Calculated properties

At the HSE06-D3(BJ)//r2SCAN+rVV10 level, the ligand transfer F* + AlCl(CH3)2 → CH3* + AlFCl(CH3), which hands CH3 to a top Sc atom (originally bonded to 5 F; already with 2 CH3 in place of as many F) on ScF<sub>3</sub>(100) at its fivefold site (surface unit cell of 1.62 nm²) (remark: not checked against measurements) shows an adsorption energy before reaction (negative if bound) of -2.37 eV.
At the RPBE//r2SCAN+rVV10 level, the reaction O-H* + Zn(iPr)2 → O-Zn(iPr)* + C3H8 (first ligand exchange) on hydroxylated wz-ZnO(0001) with 5.6 bridging OH per nm² (surface cell area 1.08 nm²) (remark: not checked against measurements; the polar slab has an unscreened field) shows an adsorption energy before reaction (negative if bound) of 0.54 eV, a reaction energy (from the separated reactants to the separated products) of -0.81 eV, a reaction energy (from the separated reactants to the adsorbed products, before desorption) of -0.54 eV and a desorption energy of the gaseous product of -0.27 eV.
According to ωB97M-V//r2SCAN+rVV10, the ligand transfer O* + Hacnac → O-H* + acnac* (acnac = 4-iminopent-2-en-2-olate), which hands acnac to a top Ti atom (originally bonded to 5 O) on bare rutile-phase TiO<sub>2</sub>(110) slab (surface unit cell of 1.15 nm²) (remark: not checked against measurements; sensitive to the slab's thickness) has an adsorption energy before reaction (negative if bound) of -2.19 eV and a reaction energy (from the separated reactants to the product) of -1.90 eV.
At the HSE06-D3(BJ)//r2SCAN+rVV10 level, the reaction Si-H* + V(NMe2)4 → Si-V(NMe2)3* + HNMe2 (ligand exchange on a hydrogen-ended surface) on Si(100)-(2×1), with one H on each dimer atom (1.18 nm² cell) (remark: not checked against measurements) shows an adsorption energy before reaction (negative if bound) of -0.80 eV, a reaction energy (from the separated reactants to the separated products) of -0.46 eV, a reaction energy (from the separated reactants to the adsorbed products, before desorption) of -0.34 eV and a desorption energy of the gaseous product of -0.12 eV.
At the rev-vdW-DF2//r2SCAN+rVV10 level, the reaction O-VO(OiPr)2* + H2O → O-V(OH)2(OiPr)2* (addition across a double bond; following O-H* + VO(OiPr)3 → O-VO(OiPr)2* + iPrOH; the grafted V is bonded to one O of the surface) on α-cristobalite SiO<sub>2</sub>(101) surface with a single-silanol density of 4.9 nm⁻² (surface cell area 1.63 nm²) (remark: not checked against measurements) shows an adsorption energy before reaction (negative if bound) of -0.68 eV, a reaction energy (from the separated reactants to the product) of 0.24 eV and a reaction energy (from the separated reactants to the product, at the best site found) of 0.13 eV.
At the r2SCAN+rVV10 level, the ligand transfer F* + AlCl(CH3)2 → Cl* + AlF(CH3)2, which hands Cl to a top Sn atom (originally bonded to 6 F) on SnF4(001) (1.65 nm² cell) (remark: not checked against measurements) shows an adsorption energy before reaction (negative if bound) of -1.49 eV, a reaction energy (from the separated reactants to the separated products) of -0.51 eV, a reaction energy (from the separated reactants to the adsorbed products, before desorption) of -1.77 eV and a desorption energy of the gaseous product of 1.25 eV.
According to HSE06-D3(BJ)//r2SCAN+rVV10, the ligand transfer F* + Ga(NMe2)3 → NMe2* + GaF(NMe2)2, which hands NMe2 to a top Mg atom (originally bonded to 5 F) on MgF<sub>2</sub>(110) facet (surface unit cell of 1.58 nm²) (remark: not checked against measurements) has an adsorption energy before reaction (negative if bound) of -2.20 eV, a reaction energy (from the separated reactants to the separated products) of 1.71 eV, a reaction energy (from the separated reactants to the adsorbed products, before desorption) of -0.48 eV and a desorption energy of the gaseous product of 2.19 eV.
According to r2SCAN+rVV10, the reaction C2H4(g) → C2H4* (addition to dangling bonds; one C atom bonds to each site) at the two atoms of one dimer (bare C and bare C) on diamond(001)-2×1 with the rest of the surface covered by H (surface cell area 1.01 nm²) (remark: not checked against measurements) has an adsorption energy before reaction (negative if bound) of -0.21 eV and a reaction energy (from the separated reactants to the product) of -3.18 eV.
According to r2SCAN+rVV10, the etch step (*Ge)2(*GeH)GeH + Br(g) → (*Ge)2(*GeH)Ge• + HBr(g) (Br• taking H) on H/Ge(100)-(2×1) with H-Ge-Ge-H dimers (1.28 nm² supercell) (remark: not checked against measurements; a state is metallic, and so sensitive to the k-mesh; the gas has taken charge in one state, which semilocal DFT tends to put too low; without the halogen atom's spin-orbit coupling) has an adsorption energy before reaction (negative if bound) of -1.36 eV.
According to HSE06-D3(BJ)//r2SCAN+rVV10, the reaction O-H* + InMe3 → O-InMe2* + CH4 (first ligand exchange) on hydroxylated rutile SnO<sub>2</sub> (110) surface with terminal and bridging OH densities of 4.7 and 4.7 nm⁻² respectively (surface cell area 1.29 nm²) (remark: not checked against measurements; sensitive to the slab's thickness) has an adsorption energy before reaction (negative if bound) of -0.93 eV.
At the RPBE//r2SCAN+rVV10 level, the etch step CH3Cl(g) → CH3 (on 3 Ti) + Cl (on 3 Ti) (CH3Cl breaking its C-Cl bond) on bare TiN(111), ending in Ti (0.93 nm² cell) (remark: not checked against measurements; its electronic state is in doubt; r2SCAN+rVV10's magnetism here may be an artefact) shows an adsorption energy before reaction (negative if bound) of -0.15 eV and a reaction energy (from the separated reactants to the product) of -3.57 eV.
According to r2SCAN+rVV10, the etch step (*N)2(*NH)SiF + H2O(g) → (*N)(*NH)SiF(OH) + *NH (H2O breaking the Si-N back bond (to *N)) on amorphous Si<sub>3</sub>N<sub>4</sub> with F and NH surface densities of 4.3 and 4.3 nm⁻², respectively (Si site with initial bond lengths Si-F 1.59 Å and Si-N 1.69, 1.80, 1.84 Å, breaking the 1.84 Å bond, 1.16 nm² cell) (remark: not checked against measurements; one patch of a glass that a learned potential made; one site of one small amorphous model; the surface is metastable, as it has a lower form) has an adsorption energy before reaction (negative if bound) of -0.64 eV.